DFT results

At the DFT-LDA level, VRh2Sn (I4/mmm) shows a D(E) averaged from about 0.2 eV below to about 0.2 eV above E_F of 0.962 states/eV per atom, a mean carrier speed at the Fermi energy of 2.088 10⁵ m/s, a spin polarization near the Fermi level of 63.46 % and a largest local magnetic moment (spin contribution) of 1.055 μ_B.

According to Stillinger-Weber (force field), ZnCd3S3Se (P3m1) has a volume per atom of 24.2 Å³ per atom.

According to MACE-MPA-0 (machine-learned potential), AlMnVC (P3m1) (P3m1 ordering, 33% unlike pairs) has a B_0 of 165 GPa.

According to hybrid DFT (HSE06), GeSi5 (P-3m1) has a theoretical smallest direct gap of 1.482 eV.

At the DFT (r2SCAN) level, Cr5Ag2Ge4O14 (P1) shows a magnetic moment per atom of 0.16 μB per atom.

According to DFT-LDA, ReMoS2Se2 (P3m1) has a D(E) averaged from about 0.2 eV below to about 0.2 eV above E_F of 0.497 states/eV per atom.

At the HSEsol level, ordered Ge0.3125Si0.6875 (Pm) shows a theoretical smallest direct gap of 0.871 eV.

At the DFT (PBE) level, Na2CO3 (C2/m) (+3.6% biaxial strain in the (100) plane, other dimensions held) shows an average nearest-neighbour interatomic distance of 1.707 angstrom, a minimum first-shell coordination distance d_min of Na of 2.421 angstrom and a first-shell Na bond distance (max.) of 2.818 angstrom.

At the Stillinger-Weber (force field) level, ordered Cd0.5Zn0.5S (Pm) ((001) biaxial strain, ε_∥ = +1.5%, ε_⊥ = 0) shows a strain energy of 5.299 meV/atom and an average in-plane stress (tensile positive) of 2.487 GPa.

According to MACE-MPA-0 (machine-learned potential), Pb2Ir3Se2 (R-3m) (remark: doubtful: it relaxed to a cell whose proportions differ from the given one's by over 8%) has a B_0 of 73 GPa.

At the PET-OMAD-S+D3(BJ) (machine-learned potential) level, O3-NaCoO2 (R-3m) (+2.4% uniaxial strain along [1-100]) shows a strain energy of 4.588 meV/atom and a uniaxial stress σ (positive in tension) of 7.052 GPa.

According to DFT-LDA, Nb5TaN6 (Cm) (remark: doubtful: the gap is so narrow that the bands may be inverted) has an effective mass of electrons of 0.46 m₀.